* (10$\bar{1}$0) surface of GaN, capped with one F per top-layer Ga and one H per top-layer N, after removal of 2.0 N per nm² with 3 F put in place of each, reaction N(surface) + 3 HF(g) → 3 F(surface) + NH3(g), 0.99 nm² cell: rev-vdW-DF2//r2SCAN+rVV10 (remark: not checked against measurements; a rebuilt layer, which a real surface needn't reach) average reaction energy from zero to this coverage -1.09 eV, mean ΔE$_{rxn}$ from 1.0 nm⁻² up to this coverage -1.60 eV
* Ir(111) surface carrying 11.8 adsorbed oxygen atoms per nm², with no termination before adsorption, reaction H2O(g) → O(surface) + H2(g), 0.76 nm² cell: RPBE//r2SCAN+rVV10 (remark: r2SCAN+rVV10 missed its lab check; a rebuilt layer, which a real surface needn't reach) average reaction energy from zero to this coverage 1.41 eV
* initially bare 4H-SiC(11$\bar{2}$0) after adsorption of 14.9 HCl per nm², reaction HCl(g) → HCl(surface, split or whole), 1.07 nm² cell: rev-vdW-DF2//r2SCAN+rVV10 (remark: r2SCAN+rVV10 missed its lab check on metals; a rebuilt layer, which a real surface needn't reach) average reaction energy from zero to this coverage -1.88 eV, mean ΔE$_{rxn}$ from 11.2 nm⁻² up to this coverage -0.52 eV
* (101) surface of anatase TiO$_2$, initially clean, following adsorption of 7.8 HCl nm⁻², reaction HCl(g) → HCl(surface, split or whole), 1.16 nm² cell: r2SCAN+rVV10 (remark: not checked against measurements; a rebuilt layer, which a real surface needn't reach) average reaction energy from zero to this coverage -0.98 eV, mean ΔE$_{rxn}$ from 5.2 nm⁻² up to this coverage -0.38 eV
* OH-capped Si(111) with 0.9 OH per nm² swapped for F (one OH on every top Si before exchange), reaction OH(surface) + 1/2 F2(g) → F(surface) + 1/2 O2(g) + 1/2 H2(g), 1.15 nm² cell: rev-vdW-DF2//r2SCAN+rVV10 (remark: r2SCAN+rVV10 missed its lab check on metals) average reaction energy from zero to this coverage -0.58 eV
* initially bare Si0.5Ge0.5(100), with buckled dimers (p(2×2)), after adsorbing 9.8 Br per nm², reaction 1/2 Br2(g) → Br(surface), 1.23 nm² cell: rev-vdW-DF2//r2SCAN+rVV10 (remark: r2SCAN+rVV10 missed its lab check on metals; a rebuilt layer, which a real surface needn't reach; one random arrangement of the alloy) average reaction energy from zero to this coverage -1.62 eV, mean ΔE$_{rxn}$ from 8.2 nm⁻² up to this coverage -1.10 eV
* pristine a-Al$_2$O$_3$ after substitution of S for 5.4 O/nm², reaction O(surface) + H2S(g) → S(surface) + H2O(g), 1.11 nm² cell: RPBE//r2SCAN+rVV10 (remark: not checked against measurements; a rebuilt layer, which a real surface needn't reach; one patch of a glass that a learned potential made) average reaction energy from zero to this coverage 0.50 eV, mean ΔE$_{rxn}$ from 2.7 nm⁻² up to this coverage 0.88 eV
* reconstructed clean β-Si$_3$N$_4$(0001) surface after adsorption of 9.3 HF molecules per nm², reaction HF(g) → HF(surface, split or whole), 1.50 nm² cell: (RPA+rSE)@PBEsol//r2SCAN+rVV10 (remark: not checked against measurements; a rebuilt layer, which a real surface needn't reach; its edge-sharing tetrahedra may be unusually reactive) average reaction energy from zero to this coverage -2.96 eV
* clean AlN(10$\bar{1}$0) surface after uptake of 6.5 F atoms/nm², reaction 1/2 F2(g) → F(surface), 0.93 nm² cell: RPBE//r2SCAN+rVV10 (remark: not checked against measurements; a rebuilt layer, which a real surface needn't reach) mean ΔE$_{rxn}$ from 4.3 nm⁻² up to this coverage -5.13 eV
* Ge(100)(2×1)-H (one H atop each dimer atom) with 6.3 Cl per nm² substituted for H, reaction H(surface) + 1/2 Cl2(g) → Cl(surface) + 1/2 H2(g), 1.28 nm² cell: HSE06//r2SCAN+rVV10 (remark: r2SCAN+rVV10 missed its lab check on metals) average reaction energy from zero to this coverage -1.40 eV
* diamond(111), with one H on each top C atom, after adsorbing 2.3 H per nm², reaction H(g) → H(surface), 0.88 nm² cell: HSE06//r2SCAN+rVV10 (remark: r2SCAN+rVV10 missed its lab check on metals; a rebuilt layer, which a real surface needn't reach) average reaction energy from zero to this coverage -1.12 eV
* initially clean ZrN(100) with 1.2 nm⁻² of N replaced, each by 3 F, reaction N(surface) + 3 HF(g) → 3 F(surface) + NH3(g), 0.84 nm² cell: rev-vdW-DF2//r2SCAN+rVV10 (remark: not checked against measurements) average reaction energy from zero to this coverage -4.00 eV
* bare SrO-terminated tetragonal SrTiO$_3$(001) after adsorption of 2.5 HBr per nm², reaction HBr(g) → HBr(surface, split or whole), 1.21 nm² cell: HSE06//r2SCAN+rVV10 (remark: not checked against measurements) average reaction energy from zero to this coverage -2.42 eV, mean ΔE$_{rxn}$ from 0.8 nm⁻² up to this coverage -2.25 eV
* Nb(110) surface carrying 1.1 adsorbed iodine atoms per nm², with no termination before adsorption, reaction HI(g) → I(surface) + 1/2 H2(g), 0.92 nm² cell: RPBE//r2SCAN+rVV10 (remark: r2SCAN+rVV10 missed its lab check) average reaction energy from zero to this coverage -2.40 eV
* clean InP(110) surface after uptake of 12.2 I atoms/nm², reaction I(g) → I(surface), 1.47 nm² cell: r2SCAN+rVV10 (remark: this method missed its lab check on metals; a lower structure may exist; a rebuilt layer, which a real surface needn't reach) average reaction energy from zero to this coverage -2.04 eV
* Rh(100) surface carrying 20.9 adsorbed hydrogen atoms per nm², with no termination before adsorption, reaction 1/2 H2(g) → H(surface), 1.15 nm² cell: rev-vdW-DF2//r2SCAN+rVV10 (remark: r2SCAN+rVV10 missed its lab check; r2SCAN+rVV10's magnetism here may be an artefact) average reaction energy from zero to this coverage -0.43 eV, mean ΔE$_{rxn}$ from 13.9 nm⁻² up to this coverage -0.31 eV